Computed values

Formula, Case, Theory, Remark, (+2/0) charge transition level above the VBM of 4H-SiC [eV]
interstitially incorporated O close to where the SiO2 film meets the 4H-SiC(11-20) substrate, "1.7 Å into the 4H-SiC from interface 2, bonded to 3 Si at charge +2, bonded to 1 C + 1 Si at charge -2", r2SCAN meta-GGA, one site in one model; includes a wider rearrangement of the stack; the defect moves or rebonds away from this site; not converged with the cell's size; the same calculation in HSE06 missed its lab check, 0.58